Calculated properties

With DFT (r2SCAN), we obtain for substitutional Cl on the O site in amorphous Ga-Zn-O (Ga:Zn = 2:1) (O position with first-shell Ga at 1.83, 1.84 Å and Zn at 2.02 Å in the undefected host, E_F at the CB minimum, (1/2)Cl2 and (1/2)O2 as energy references) (remark: a learned potential made the glass; not checked against measurements; one site in one model; includes a lasting rearrangement of the glass) a formation energy (charge +1) of 1.71 eV and a formation energy (charge -1) of 2.56 eV. With PBEsol ΔSCF on r2SCAN+rVV10 geometries, we obtain for a surface P atom (bonded to 3 In, and to O of the adsorbate; 0.1 Å below the adsorbate-free surface's top heavy atom) beside reacted N2O (split into N2 (with no bond to the surface) and O (on P)) on clean InP(110) (adsorbed at an areal density of 0.68/nm²) (remark: its lab check passed, but had no case like this; other products may be lower) a core-level P 2p3/2 binding energy (from the vacuum level of the adsorbate-free surface, calibrated to one measured line) of 134.71 eV and a core-level P 2p3/2 binding-energy shift (relative to the substrate's own line) of 1.21 eV. With DFT (r2SCAN), we obtain for an O atom (bonded to 4 In; 3.52 Å from the defect) at interstitial H (charge -1; as H on metal; nearest metals Zn at 1.9 Å, In at 1.9 Å, In at 2.1 Å, In at 3.1 Å and In at 3.2 Å) in amorphous In-Ga-Zn-O (In:Ga:Zn = 3:1:1) (remark: not checked against measurements; a learned potential made the glass; usually not the lowest form at this charge; includes a lasting rearrangement of the glass; without the cell's charged background, about 0.2 eV higher per unit of positive charge; with the core hole its sign may differ) an initial-state O 1s binding-energy shift (relative to its element's mean in the defect-free film) of 0.70 eV and an initial-state O 1s binding-energy shift (relative to the same atom without the defect) of 0.20 eV. Calculations on gaseous PtO (N2 bath gas at 100 Pa, reactant at 10 Pa) with unimolecular rate theory on CCSD(T)//PBE0-D3(BJ) (remark: the same calculation in ωB97M-V missed its lab check on main-group rates; a large T1 diagnostic; the program warned about an electronic state; spin-orbit coupling is treated only roughly; a ground state's spin is unsure) yield a log10 of an upper bound on the total one-step unimolecular decomposition rate in s⁻¹ (100 °C) of -43.6, a log10 of an upper bound on the total one-step unimolecular decomposition rate in s⁻¹ (200 °C) of -33.0, a log10 of an upper bound on the total one-step unimolecular decomposition rate in s⁻¹ (300 °C) of -26.1 and a log10 of an upper bound on the total one-step unimolecular decomposition rate in s⁻¹ (400 °C) of -21.2.